First-principles data

formula & system & theory & remark & q_Bader(Cu) [e] & combined Bader charge of the ligands [e] & outward movement of the Cu atom [Å] & d_min(Cu–surface) [Å] & CN of Cu to the surface (remaining bonds, excluding ligands) \\
\hline
CuCl(110) slab & top Cu atom (originally bonded to 3 Cl) carrying 1 acnac (the surface has 1 Cl fewer; acnac = 4-iminopent-2-en-2-olate), 1.60 nm² surface cell & r2SCAN+rVV10 & the whole slab distorted, so it may not be the real surface & 0.66 & -0.57 & -0.02 & 2.25 & 2 \\